With DFT-r2SCAN, we obtain for an O atom (bonded to 4 In; 2.73 Å from the defect) at an O vacancy holding two H (charge +2; as one H on metal and a hydroxyl; the missing O was bonded to 4 In; nearest metals In at 2.1 Å, In at 2.2 Å, In at 2.5 Å, In at 2.6 Å and Ga at 3.6 Å) in amorphous In-Ga oxide (In:Ga = 2:1) (remark: not checked against measurements; a learned potential made the glass; without the cell's charged background, about 0.2 eV higher per unit of positive charge; with the core hole its sign may differ) a ΔEB(O 1s, initial state) with respect to the pristine-film O average of 0.39 eV and an O 1s BE shift (initial state only, same atom, defective minus pristine) of -0.02 eV.

With PBEsol on r2SCAN geometries, we obtain for Ti_Mo in Mo₂C in Pbcn, #60 (Δμi ≤ 0 and vacancy E_f ≥ 0 as the only bounds on the rich limits, no limits from other compounds) (remark: not checked against measurements) a dissolution energy of Ti from bulk Ti (Mo-rich) of -1.35 eV and a dissolution energy of Ti from bulk Ti (C-rich) of -1.65 eV.

Calculations on the reaction HCl* → Cl* + H* on Si-terminated PtSi(011) (axes b < a < c) precovered with 10.1 Si per nm² (cell cross-section 1.58 nm^2) with r2SCAN+rVV10//rev-vdW-DF2 (remark: the same calculation in rev-vdW-DF2 missed its lab check on clean surfaces' barriers) yield an energy barrier for the surface reaction from the adsorbed initial state of 0.08 eV, a reverse barrier height, Eb,rev, from products at infinite separation on the surface of 1.73 eV, an Ea,app (from the gas-phase reactant) of -0.27 eV and an ETS(covered) − ETS(clean), both relative to the gas phase of -0.12 eV.

With r2SCAN on HSE06 geometries, we obtain for a nearest-neighbor B_Si–Fᵢ pair in 4H-SiC in P6₃mc, #186 (4H polytype, charge -1, spin 1/2, on the quasi-cubic site of Si, about C1 symmetry, nucleus: Si with 4 C at 1.80 to 1.91 Å, 1.8 Å from the atom with the most spin) (remark: this charge is never the stable one) a site spin magnetisation (Voronoi-cell integration) of 0.043 electrons.

Calculations on an N vacancy near the interface of pseudomorphic Al0.5Ga0.5N on GaN(0001) (3.5 Å into the Al0.5Ga0.5N from interface 1, the Ga face, (0001), of GaN against Al0.5Ga0.5N, at a site bonded to 2 Al + 2 Ga) with DFT-r2SCAN (remark: one site in one model; the same calculation in HSE06 missed its lab check) yield an effective electron correlation energy, U_eff, of the defect in charge state +2 of -0.12 eV, an effective electron correlation energy, U_eff, of the defect in charge state +1 of 2.64 eV and an effective electron correlation energy, U_eff, of the defect in charge state 0 of 0.38 eV.

With BEEF-vdW on rescaled rev-vdW-DF2 geometries, we obtain for subsurface interstitial N under the stepped Ru(10-15) surface (the most weakly bound atom of an adsorbed layer of 4.9 N atoms/nm² (5 per cell), with the others left on the surface, most stable site 2.15 to 4.3 Å deep) (remark: the same calculation in rev-vdW-DF2 missed its lab check on pure metals) an energy relative to adsorbed N of 2.53 eV.

With ωB97M-V//ωB97X-D3(BJ), we obtain for the gas-phase dissociation NiH(dmamp)⁻ → NiH⁻ + dmamp (dmamp: 1-dimethylamino-2-methyl-2-propoxo) (remark: not checked against measurements; a ground state's spin is unsure) a dissociation energy at 0 K of 4.13 eV.

Calculations on W_Ge in diamond-cubic Ge (at the measured lattice, charge 0, spin 1, about Td symmetry, nucleus: Ge with 4 Ge at 2.45 Å, 4.03 Å from the atom with the most spin, mean of 12 alike) with PBEsol on HSE06 geometries (remark: the isotropic part lacks core polarization) yield an a_iso(⁷³Ge) of -8.75 MHz and an anisotropic ⁷³Ge hyperfine coupling constant b (A∥ = a + 2b) of -0.46 MHz.

With DFT-HSE06, we obtain for Kᵢ diffusion in sinoite (Si₂N₂O) (path: the lowest for long-range travel along one line, charge +1) (remark: not checked against measurements) a migration energy ΔEm of 0.88 eV, a migration volume (positive if pressure raises the barrier) of 1.5 Å^3, a ∂Em/∂ε_biax in the (001) plane, tensile strain positive of -33 meV/% and a change in migration barrier per unit tensile strain, uniaxial stress along [100] of 18 meV/%.

With r2SCAN+rVV10 with HSE06 band edges, we obtain for La_Sb in BiSbTe₃ in P2/m, #10 (ordered alloy) (remark: this method missed its lab check) a sole stable charge state of 0.00 e.

Calculations on the etch step (*O)Si(OH)3 + H2O(g) + H2O(g) → *OH + H2O(g) + Si(OH)4(g) (H2O breaking the last Si-O back bond, with a second H2O as the proton's relay; once the site has reacted with 1 H2O) on hydroxylated α-quartz SiO₂(0001) (9.7 geminal silanols/nm²) (supercell cross-section 1.44 nm²) with transition-state theory on rev-vdW-DF2//r2SCAN+rVV10 (remark: r2SCAN+rVV10 missed its lab check on barriers; a higher saddle may lie on the way; the products lie above the transition state) yield a log10 of the forward rate constant (s⁻¹) at 25 °C, starting from the adsorbed reactant of -25.6, a log10 of the forward rate constant (s⁻¹) at 250 °C, starting from the adsorbed reactant of -9.9 and a log10 of the forward rate constant (s⁻¹) at 600 °C, starting from the adsorbed reactant of -1.6.

With binary-encounter-Bethe (BEB) theory on G0W0 levels//ωB97X-D3(BJ), we obtain for gaseous MoBr(CO) (name: bromo(carbonyl)molybdenum) (remark: not checked against measurements) a Maxwellian electron-impact ionization rate coefficient at Te = 2 eV of 7.9e-16 m³/s, a Maxwellian electron-impact ionization rate coefficient at Te = 3 eV of 5.2e-15 m³/s, a Maxwellian electron-impact ionization rate coefficient at Te = 5 eV of 2.7e-14 m³/s and a Maxwellian electron-impact ionization rate coefficient at Te = 10 eV of 1.2e-13 m³/s.

With DFT-r2SCAN, we obtain for Y migration by the vacancy mechanism in Au in Fm-3m (on Au's site, paired with a vacancy of Au) a Bader charge of Y in the lowest-energy configuration of 1.84 e, a m_Y, lowest-energy state of 0 Bohr magnetons, a defect relaxation volume in the ground state of 1.7 Å^3 and a shortest Y–Au interatomic distance in the most stable configuration of 2.95 Å.

With HSE06 ΔSCF on r2SCAN+rVV10 geometries, we obtain for a surface N atom (bonded to 3 H and Ga; donating an H bond to Cl, donating an H bond to N; 0.1 Å above the adsorbate-free surface's top heavy atom) beside reacted HCl (split into Cl (with no bond to the surface) and H (on N)) on GaN(101̄0) fully covered with Ga-NH₂ and N-H groups (one NH₂ per top Ga, one H per top N) (areal coverage of 1.01 per square nanometer) (remark: its lab check passed, but had no case like this; other products may be lower) a N 1s binding energy (referenced to the vacuum level of the adsorbate-free surface, calibrated to one measured line) of 404.23 eV and a N 1s core-level shift with respect to the substrate line of 3.05 eV.

Calculations on a Ti atom (bonded to 1 O at 2.03 Å, 1 H at 2.06 Å, 1 C at 2.13 Å and 3 Al at 2.71 to 3.05 Å; bonded to the added H; in the electrode's outer plane) at interstitial H (1.8 Å into the monoclinic HfO2(001) from the electrode's outer plane) in a stack of monoclinic-phase HfO₂(001) capacitor with Ti₃AlC(001) electrodes with PBEsol ΔSCF on r2SCAN geometries (remark: atoms' shifts narrowly missed their lab check; one small model of the interface; the stack's own moments are left out) yield a defect-induced shift in the Ti 2p binding energy of the same atom of 0.04 eV, an initial-state component of the Ti 2p CLS vs. the same atom in the defect-free cell of 0.11 eV and a final-state contribution to the Ti 2p core-level shift relative to the same atom without the defect of -0.07 eV.

With DFT-r2SCAN, we obtain for an In atom (neighbours O at 2.08, 2.08, 2.10, 2.18 and 2.26 Å; nearest metal Ga at 3.13 Å; 5.1 Å from the defect) at an O vacancy holding one H (charge 0; as H on metal; the missing O was bonded to 3 In and 1 Zn; nearest metals In at 1.9 Å, In at 2.4 Å, Zn at 2.5 Å, In at 2.6 Å and Zn at 3.6 Å) in amorphous In-Ga-Zn oxide (In:Ga:Zn = 4:2:3) (remark: not checked against measurements; a learned potential made the glass; it may ionize in a larger cell; this method's Ga and In couplings were 30 to 70% too small in two measured radicals; the isotropic part lacks core polarization; this form is never the stable one in HSE06) an A_iso(¹¹⁵In) of 149 MHz, a ¹¹⁵In HFCC (smallest-magnitude principal component) of 146 MHz, an intermediate-magnitude principal value of the ¹¹⁵In hyperfine tensor of 146 MHz and a ¹¹⁵In A-tensor principal value (largest by absolute value) of 155 MHz.

With G0W0@ωB97X-D3(BJ)//ωB97X-D3(BJ), we obtain for gaseous SnOBr2 (name: dibromooxotin) an electron binding energy of occupied level 1, numbered downward from the highest with degenerate levels taken together of 10.4 eV.

With harmonic transition-state theory on r2SCAN+rVV10//rev-vdW-DF2, we obtain for the reaction CH3OH* → CH3O* + H* on Ir(111) precovered with 7.8 CO per nm² (1.03 nm² cell) (remark: the same calculation in rev-vdW-DF2 missed its lab check on clean surfaces' barriers; the layer rearranges into a higher form than its reference, and a lower one may exist) a lg(k_fwd/s⁻¹) at 200 °C of 5.6, a lg(k_fwd/s⁻¹) at 300 °C of 6.8, a lg(k_fwd/s⁻¹) at 400 °C of 7.7, a log10(k_rev/s⁻¹) at 300 °C, per site at unit coverages of 7.8 and a common logarithm of the reaction probability per surface collision from the gas phase at 300 °C, layer blocking not included of -4.8.

Calculations on *CH₃C(CH)N → *CH₂C(CH)N + *H on the Co/Si-terminated CoSi₂(110) facet with r2SCAN+rVV10//rev-vdW-DF2 (remark: the same calculation in rev-vdW-DF2 missed its lab check) yield an energy barrier for the surface reaction from the adsorbed initial state of 1.01 eV.

With ωB97M-V//ωB97X-D3(BJ), we obtain for the gas-phase ion-pair formation e⁻ + LaH(OiPr)2 → LaH(OiPr)⁺ + OiPr⁻ + e⁻ (remark: not checked against measurements) a minimum energy thermochemically required for the reaction at 0 K of 8.19 eV.

Calculations on gaseous RuH(hfac)(CO)2 (name: dicarbonyl(hexafluoroacetylacetonato)hydridoruthenium) with binary-encounter-Bethe (BEB) theory on G0W0 levels//ωB97X-D3(BJ) (remark: not checked against measurements) yield a σ_ion (total, electron impact, 70 eV) of 28.4 Å², a σ_ion (total, electron impact, 100 eV) of 29.6 Å², a σ_ion (total, electron impact, 200 eV) of 26.1 Å², a σ_ion (total, electron impact, 500 eV) of 16.7 Å² and a σ_ion (total, electron impact, 1000 eV) of 10.5 Å².

Calculations on the band of the symmetric Mo-C stretch of CH3 bonded to three Mo (one mode per cell) at the reacting site before the step Me* + H* → CH4 (earlier: CH4 dissociates at a bond to H) on uncovered (110) face of molybdenum (supercell cross-section 1.1 nm²) with DFT-PBEsol (remark: such values missed their lab check in r2SCAN+rVV10) yield a harm. freq. of 406 cm-1.

With ωB97M-V//r2SCAN+rVV10, we obtain for the reaction Sn(acnac)* + 3 F* → Sn vacancy + SnF3(acnac)(g) (acnac = 4-iminopent-2-en-2-olate) at a top Sn atom (originally bonded to 6 F) on (001) surface of SnF₄ (1.65 nm^2 surface supercell) (remark: not checked against measurements) an etch product desorption energy of 4.47 eV.

With DFT-r2SCAN, we obtain for an O atom (bonded to 1 Ga and 3 Zn; 3.04 Å from the defect) at an O vacancy holding two H (charge 0; as two H on metals; the missing O was bonded to 4 Zn; nearest metals Zn at 1.8 Å, Zn at 2.1 Å, Zn at 2.4 Å, Zn at 2.8 Å and Ga at 3.4 Å) in amorphous In-Ga-Zn-O (In:Ga:Zn = 1:3:6) (remark: such values missed their lab check; a learned potential made the glass) a nuclear quadrupole coupling constant C_Q of ¹⁷O of 4.07 MHz and an EFG asymmetry parameter η of 0.38.

Calculations on Y single atom + V_S(top) in free-standing 1T-TiS₂ monolayer (adatom arriving from the upper side, at its relaxed position, 47-atom periodic layer) with r2SCAN+rVV10 yield a work function on the side with the atom of 4.85 eV.

With r2SCAN+rVV10, we obtain for a slab model of the orthorhombic Pca21 HfO₂ (010) surface (free-standing, 2 cation layers) (top and bottom surfaces each losing 2 O per 26 Å² cell and gaining 2 F per O lost, polar direction c) (remark: not checked against measurements; the bare film is only metastable; it may have no barrier to the lower form; only metastable) an energy of the exchange reaction between the bare film and HF, evolving H₂O, per O replaced by 2 F (negative if exothermic) of -2.506 eV and an ionisation energy change ΔIE from the bare film (bulk band-edge reference, two-face average) of 2.52 eV.

With r2SCAN+rVV10, we obtain for Re_Ge in ordered GeSe₀.₂₅S₀.₇₅ in P1̄, #2 (ordered alloy, host site 2i (neighbors: 2 × S, 1 × Se, ⟨d⟩ = 2.48 Å)) a nearest-neighbour Re–S distance, charge state +1 of 2.38 Å, an off-center distance of the Re dopant, charge state +1 of 0.82 Å, a nearest-neighbour Re–S distance, charge state 0 of 2.36 Å, an off-center distance of the Re dopant, charge state 0 of 0.89 Å, a nearest-neighbour Re–S distance, charge state -1 of 2.35 Å and an off-center distance of the Re dopant, charge state -1 of 0.88 Å.

Calculations on the gas-phase silylation SiH2I2 + SiH2Cl2 → SiH2ISiHCl2 + HI with transition-state theory with Eckart tunneling on r2SCAN-D4//ωB97X-D3(BJ) (remark: not checked against measurements) yield a log10 of the bimolecular rate constant in cm³/(molecule·s) at 100 °C (high-pressure limit) of -40.9, a log10 of the bimolecular rate constant in cm³/(molecule·s) at 200 °C (high-pressure limit) of -35.3, a log10 of the bimolecular rate constant in cm³/(molecule·s) at 300 °C (high-pressure limit) of -31.6 and a log10 of the bimolecular rate constant in cm³/(molecule·s) at 400 °C (high-pressure limit) of -29.0.

With transition-state theory on RPBE, we obtain for a single bismuth adatom at an A-type step, with its square microfacet, on Co(0001) (remark: the same calculation in r2SCAN+rVV10 missed its lab check on barriers; the prefactor is assumed, and may be tenfold off) a frequency per pathway of exchange descent at the step edge at 25 °C of 3500 s⁻¹, a frequency per pathway of exchange descent at the step edge at 100 °C of 170000 s⁻¹, a frequency per pathway of exchange descent at the step edge at 250 °C of 1.3e+07 s⁻¹ and a frequency per pathway of exchange descent at the step edge at 400 °C of 1.5e+08 s⁻¹.

With DFT-HSE06, we obtain for a nearest-neighbor Si_Al–Nᵢ pair in wurtzite AlN (charge +1, spin 1/2, about Cs symmetry, nucleus: Al with 5 N at 1.90 to 2.17 Å, 2.17 Å from the atom with the most spin) a site spin magnetisation (Voronoi-cell integration) of -0.003 electrons, a local s-channel spin population (PAW-sphere projection) of -0.001 electrons, a spin-up minus spin-down p occupation in the atom's PAW sphere of -0.002 electrons and an integrated d spin density inside the atomic PAW sphere of -0.001 electrons.

With rev-vdW-DF2, we obtain for an ordered monolayer of the alkene C6H12 (Si-H* + R-CH=CH2 → Si-CH2CH2R*, R = butyl) on Si(110) with a full monolayer of atomic H in atop positions (packing density 3.19 molecules/nm², 2 per supercell) (remark: this kind of calculation missed its lab check; such changes were mostly too negative) a ΔΦ (vacuum level shift, no band bending) of -0.55 eV.

With PBEsol on r2SCAN geometries, we obtain for an Ti atom inserted into amorphous Si₃N₄ (q = 0, ensemble mean over amorphous models, lowest-energy site in each) (remark: not checked against measurements; a learned potential made the glass; the guest binds to a flaw of the glass in some cells; the glass settled further in some cells) a solution energy referenced to bulk Ti of -0.17 eV and a solution energy relative to a free Ti atom of -5.99 eV.